DFT results

Calculations on Sr2Zn2In5Ga in Amm2 with r2SCAN+SOC yield a heat of formation of -0.43 eV atom⁻¹. With LDA, we obtain for the (11-20) surface of NiPt in P3m1 (4.0 Å film) a near-Fermi-level density of states (DOS, window half-width ≈ 0.2 eV) of 1.961 states/eV per atom, a spin polarization near the Fermi level of -68.76 % and a maximum atom-resolved spin moment of 0.945 μB. Calculations on Co2N in P-31m with GGA-PBEsol yield a lattice constant a of 4.627 Å, a unit cell dimension c of 4.234 Å, a D_calc of 8.367 g/cm3, a nearest-neighbor distance averaged over all atoms of 1.870 Å and a minimum interatomic distance of 1.869 Å. In experiments on Co2N (Pnnm), the density is 7.66 g/cm³ (X-ray density). With rVV10, we obtain for an atomically thin sheet of CdAt2 in R-3m (3 layers) an orientationally averaged effective hole mass (harmonic average) of 0.627 m₀. With PET-MAD-S 1.6 (machine-learned potential), we obtain for the (100) surface of SrMgPt2Sn in I-4m2 (6.5 Å film) a specific surface energy of 1.06 J m-2. Calculations on InAl3As3Sb in R3m with PET-OMAD-S (machine-learned potential) yield a stiffness matrix element C44 of 25.66 GPa, a Voigt-Reuss-Hill Poisson ratio ν_VRH of 0.287, a HV (empirical estimate) of 4.346 GPa, a speed of sound (longitudinal, polycrystalline) of 4.694 km s⁻¹, a polycrystalline transverse sound velocity of 2.564 km s⁻¹ and a Debye characteristic temperature from elastic data of 288.4 K. Calculations on SrPb3Cu2O6 in C2 with vdW-DF-cx yield a maximum atom-resolved spin moment of 0.001 μB. Calculations on Ba2In5Al3 in P-4m2 with HSE yield a near-Fermi-level density of states (DOS, window half-width ≈ 0.4 eV) of 0.232 states/eV per atom. Calculations on the point defect Hf_{Ti} in ThMn12-type Be12Ti (1 in 4) with GGA-PBEsol yield a near-Fermi-level density of states (DOS, window half-width ≈ 0.4 eV) of 0.197 states/eV per atom. With sX-LDA, we obtain for the (010) surface of Cs2NH5 in Cm (8.8 Å film) a calculated bandgap energy of 2.99 eV. With r²SCAN, we obtain for the point defect Si_{Ga} in Rb3GaF6 in P-1 (1 in 4) a mean dopant-site bond length (CN = 6) of 1.705 Å and a change in cell volume per atom of 0.979 %. Calculations on the (001) surface of InAlSe2 in C2/c (9.8 Å film) with BLYP (remark: doubtful: it includes the strain energy of another functional's geometry) yield a specific surface energy of 0.30 J m-2.